Calculated properties

Task: estimate the rev-vdW-DF2//r2SCAN+rVV10 result for the reaction Al* + 3 F* + Al(CH3)3(g) → Al vacancy + AlF2(CH3)(g) + AlF(CH3)2(g) at a top Al atom (originally bonded to 5 F) on (11-20) surface of α-AlF3 (A = 1.39 nm² per surface cell) (remark: r2SCAN+rVV10 missed its lab check on which materials etch).
Answer: ΔE_overall per atom removed 3.09 eV

Task: estimate the rev-vdW-DF2//r2SCAN+rVV10 result for the reaction Al* + 3 F* + 2 HCl(g) → Al vacancy + AlFCl2(g) + 2 HF(g) at a top Al atom (originally bonded to 3 O and 3 F) on fluorinated α-Al2O3(0001) with 15.3×10¹⁴ F/cm² (A = 1.37 nm² per surface cell) (remark: r2SCAN+rVV10 missed its lab check on which materials etch).
Answer: ΔE_overall per atom removed 4.48 eV

Task: estimate the r2SCAN+rVV10 result for the etch reaction NiCl2(s) + CH4(g) → NiCl(CH3)(g) + HCl(g) of solid NiCl2 in R-3m.
Answer: ΔE_overall per atom removed 4.48 eV

Q: What does r2SCAN+rVV10 give for the reaction In* + 3 F* + Si(CH3)3(OCH3)(g) → In vacancy + InF2(OCH3)(g) + SiF(CH3)3(g) at a top In atom (originally bonded to 3 O and 3 F) on fluorine-terminated bixbyite-type In2O3(111) with a F surface density of 3.4 nm⁻² (A = 1.78 nm² per surface cell) (remark: this method missed its lab check on which materials etch)?
A: The ΔE_overall per atom removed is 6.39 eV.

Task: estimate the HSE06-D3(BJ)//r2SCAN+rVV10 result for the reaction Zn* + 2 F* + 2 SiI4(g) → Zn vacancy + ZnI2(g) + 2 SiFI3(g) at a top Zn atom (originally bonded to 4 F and 1 O) on (10-10) surface of fluorinated wurtzite-type ZnO, 11.9 F atoms/nm² (A = 1.34 nm² per surface cell) (remark: r2SCAN+rVV10 missed its lab check on which materials etch; the surface is metastable, as it has a lower form).
Answer: ΔE_overall per atom removed -0.21 eV

Task: estimate the r2SCAN+rVV10 result for the reaction Zr* + 4 F* + 4 Sn(acac)2(g) → Zr vacancy + Zr(acac)4(g) + 4 SnF(acac)(g) at a top Zr atom (originally bonded to 6 F) on β-ZrF4(-111) (1.80 nm² cell) (remark: this method missed its lab check on which materials etch).
Answer: ΔE_overall per atom removed 1.90 eV

Q: What does HSE06-D3(BJ)//r2SCAN+rVV10 give for the etch reaction MgCl2(s) + 2 HNMe2(g) → Mg(NMe2)2(g) + 2 HCl(g) of solid MgCl2 in R-3m (remark: only r2SCAN+rVV10 has a lab check's verdict)?
A: The ΔE_overall per atom removed is 6.09 eV.

Q: What does rev-vdW-DF2//r2SCAN+rVV10 give for the reaction Mg* + 2 Hhfac(g) → Mg vacancy holding 2 H + Mg(hfac)2(g) at a top Mg atom (originally bonded to 5 O) on clean MgO(100) surface (A = 1.41 nm² per surface cell) (remark: r2SCAN+rVV10 missed its lab check on which materials etch)?
A: The ΔE_overall per atom removed is -0.33 eV.

Q: What does RPBE//r2SCAN+rVV10 give for the etch reaction ZnF2(s) + 2 HNMe2(g) → Zn(NMe2)2(g) + 2 HF(g) of bulk ZnF2 in P42/mnm (remark: only r2SCAN+rVV10 has a lab check's verdict)?
A: The ΔE_overall per atom removed is 2.63 eV.

Q: What does RPBE//r2SCAN+rVV10 give for the reaction Hf* + 4 F* + 4 H2(g) → Hf vacancy + HfH4(g) + 4 HF(g) at a top Hf atom (originally bonded to 6 F) on HfF4 (100) surface (A = 1.52 nm² per surface cell) (remark: r2SCAN+rVV10 missed its lab check on which materials etch)?
A: The ΔE_overall per atom removed is 9.74 eV.

Q: What does RPBE//r2SCAN+rVV10 give for the reaction Hf* + 4 F* + 2 Sn(acac)2(g) → Hf vacancy + HfF2(acac)2(g) + 2 SnF(acac)(g) at a top Hf atom (originally bonded to already come out onto the surface, 6.3 Å from its site, and has 6 F) on fluorinated (-111)-oriented slab of monoclinic HfO2 with 18.3 × 10¹⁴ fluorine atoms per cm² (for a reconstructed variant of the surface, lateral cell area 1.31 nm²) (remark: r2SCAN+rVV10 missed its lab check on which materials etch; the surface has many rebuilt forms, and lower ones may exist; the surface is metastable, as it has a lower form)?
A: The ΔE_overall per atom removed is 0.09 eV.

Q: What does rev-vdW-DF2//r2SCAN+rVV10 give for the reaction Li* + F* + Hhfac(g) → Li vacancy + Li(hfac)(g) + HF(g) at a top Li atom (originally bonded to 5 F) on LiF (100) surface (A = 1.18 nm² per surface cell) (remark: r2SCAN+rVV10 missed its lab check on which materials etch)?
A: The ΔE_overall per atom removed is 2.78 eV.